Calculations on vacant O site in amorphous In–Ga–Zn oxide (In:Ga:Zn = 1:3:2) (168-atom sample no. 4, Fermi level at the conduction band minimum, against ½O2) with DD-PBE0 (remark: a learned potential made the glass; not checked against measurements; corrected for the glass's own relaxation) yield an E$_{f}$ + E$_{m}$ (lowest formation energy, long-range migration barrier), q = +2 of 5.18 eV. Calculations on an O vacancy in amorphous In-Ga oxide (In:Ga = 2:1) (180-atom sample no. 8, Fermi level at the conduction band minimum, against ½O2) with HSE06 (remark: a learned potential made the glass; not checked against measurements; the highest saddle's energy is only estimated) yield an E$_{f}$ + E$_{m}$ (lowest formation energy, long-range migration barrier), q = +2 of 2.26 eV.